{"formula": "hydroxylated h-La2O3(0001) with 10.0 OH nm⁻²", "case": "Cl atom (bonded to Hf; accepting an H bond from O) of intact adsorbed HfCl4, coverage 0.83 per nm²", "xc": "r2SCAN on r2SCAN+rVV10 geometries", "remark": "one of several forms of this termination; the surface is metastable, as it has a lower form; a bond of the surface opens", "ground-state partial charge on Cl from Bader analysis [e]": -0.69}
{"formula": "Ga2O3 (amorphous)", "case": "O atom (neighbours Ga at 1.88 Å (which has 4 O), Ga at 1.93 Å (4 O), Ga at 1.94 Å (5 O); 2.36 Å from the defect) at an O vacancy (charge 0; the missing O was bonded to 3 Ga; nearest metals Ga at 1.5 Å, Ga at 1.6 Å, Ga at 2.1 Å, Ga at 3.2 Å and Ga at 3.4 Å), 1 eV broadening, energy scale calibrated to ZnO's measured peak", "xc": "r2SCAN with half a core hole", "remark": "not checked against measurements; a learned potential made the glass", "cross section at the 1st of 4 maxima in the O K-edge NEXAFS spectrum [Mb]": 0.89, "σ_peak (O K-edge, 2nd of 4 peaks) [Mb]": 0.88, "σ_abs at the 3rd of 4 O K-edge peaks [Mb]": 1.03, "O K-edge XAS peak cross-section (peak 4 of 4) [Mb]": 1.03}
{"formula": "clausthalite (PbSe)", "case": "point defect F_Se, in the growth that favours it most, with chemical potentials relative to the elements of -3.89 eV for F and -1.33 eV for Se", "xc": "r2SCAN+rVV10 with HSE06 band edges", "remark": "not checked against measurements", "defect formation energy at the valence band maximum (q = +1) [eV]": 0.32, "formation energy for E_F in the middle of the band gap [eV]": 0.68}
{"formula": "reactant-side complex (gas-phase silylation, RhCl3 + Si2Cl6 → Rh(SiCl3)Cl2 + SiCl4)", "case": "singlet", "xc": "PW6B95-D3(BJ)//ωB97X-D3(BJ)", "remark": "not checked against measurements; a ground state's spin is unsure", "enthalpy at 298 K with respect to the infinitely separated reactants [kJ mol⁻¹]": -75.6}
{"formula": "AlCTi2", "sg": "P6_3/mmc", "case": "argon trapped by the carbon vacancy, Ar next to 6 Ti", "xc": "r2SCAN", "Ar vibrational energy ħω (lowest of three modes, frozen host lattice) [meV]": 35, "Ar vibrational energy ħω (middle of three modes, frozen host lattice) [meV]": 38, "energy of the highest of the three local vibrational modes of Ar in a frozen host lattice [meV]": 38}
{"formula": "wurtzite AlN", "sg": "P6_3mc", "case": "Ge_Al–H_i complex, charge +1, spin 1/2, about Cs symmetry, nucleus: Al with 4 N at 1.87 to 1.92 Å, 4.04 Å from the atom with the most spin, mean of 2 alike", "xc": "PBEsol on HSE06 geometries", "remark": "this charge is never the stable one; the isotropic part lacks core polarization", "isotropic hyperfine parameter a for ²⁷Al [MHz]": 19.4, "²⁷Al anisotropic hyperfine constant b (A∥ = a + 2b) [MHz]": 1.99}
{"formula": "clean W(110)", "case": "band of the symmetric W-F stretch of F bonded to two W (mixed with the W-F stretch of F bonded to Mo and W; one mode per cell) at the reacting site after the step MoF6 → MoF5* + F*, 1.1 nm² cell", "xc": "PBEsol", "remark": "the product may have lower forms", "average bond length for the stretching mode [Å]": 2.110}
{"formula": "formation of PtHBrCl2(CO) from PtCl2(CO) and HBr by gas-phase oxidative addition", "xc": "PBE0-D3(BJ)//ωB97X-D3(BJ)", "remark": "the same calculation in ωB97M-V missed its lab check on transition metals' reaction enthalpies", "heat of reaction ΔH at 298 K [kJ mol⁻¹]": -27.4}